Calculated properties

| Crystal | Case | Theory | Remark | Change in ionization potential relative to the bare film (from the bulk VBM, averaged over both surfaces) [eV] |
|---|---|---|---|---|
| freestanding HfO2 membrane with (101) faces and 8 cation layers, derived from the polar oIII polymorph (Pca2_1) | polar axis c, with 1 HF taken up on each face per 36 Å² cell | r²SCAN+rVV10 | not checked against measurements; the bare film is only metastable; it may have no barrier to the lower form; sensitive to the arrangement of H; only metastable | 1.13 |